Computed values

r2SCAN+rVV10 gives an inhibitor layer of aniline (bound by aniline + OH* → C6H6N* + H2O) on Co native oxide surface model: wurtzite CoO(0001), 5.7 OH/nm², all bridging (grafting density 0.7 molecules/nm², 1.40 nm² simulation cell) a mean N-Co bond length to the surface of 1.99 angstrom, a mean C-Co bond length to the surface of 2.21 angstrom, an average Bader partial charge of the largest surface-bound fragment of a molecule of -0.63 e and a change in the cell's dipole moment from the uninhibited surface (positive if its positive end points outward) of 0.07 e Å.